First-principles data

crystal	system	functional	result
1st TS for Si-Ge cleavage with OH⁻(aq) as the etching species and the Si(OH)₃-Ge(GeH₃)₃ cluster standing in for SiGe	3 further explicit waters, etchant at 1 mol/L, associative path; at this point: Si-O forms	B3LYP-D4/C-PCM	silicon–germanium separation along the bond to the leaving group 2.390 Å; imaginary frequency (absolute value) 188 cm⁻¹; Si-O distance (forming bond) 2.358 Å; ∠(incoming group···central atom–leaving group) 83 °
INT1 for F⁻-mediated Si–Ge bond cleavage in Si(OH)₃–Ge(GeH₃)₃ (SiGe cluster model) in water	3 further explicit waters, etchant at 1 mol/L, associative path; at this point: adduct	B3LYP-D4/C-PCM	silicon–germanium separation along the bond to the leaving group 2.555 Å; Si–F distance to the incoming group 1.725 Å; new bond–leaving group bond angle 177 °
the first intermediate in the aqueous cleavage of the Si-Ge bond of Si(OH)2-Ge on an edge of a ten-atom cage cut from silicon and capped with H, as on a (100) face, with Si elsewhere (a cluster model of SiGe) by OH⁻	3 further explicit waters, etchant at 1 mol/L, associative path; at this point: adduct	B3LYP-D4/C-PCM	silicon–germanium separation along the bond to the leaving group 2.603 Å
third intermediate in the aqueous cleavage of the Si-Ge bond of SiH3-GeH3 (a cluster model of SiGe) by F⁻ with NH4⁺	3 further explicit waters, etchant at 1 mol/L, its parts already together, associative path; at this point: with the bond broken and a new group on the center	B3LYP-D4/C-PCM	silicon–germanium separation along the bond to the leaving group 4.193 Å
SiH₂(OH)-GeH₃ + HF₂⁻ + NH₄⁺ in water, first intermediate of Si-Ge bond cleavage (cluster model of SiGe)	3 further explicit waters, etchant at 1 mol/L, its parts already together, associative path; at this point: adduct	B3LYP-D4/C-PCM	silicon–germanium separation along the bond to the leaving group 2.390 Å; Si–F distance to the incoming group 2.048 Å; new bond–leaving group bond angle 84 °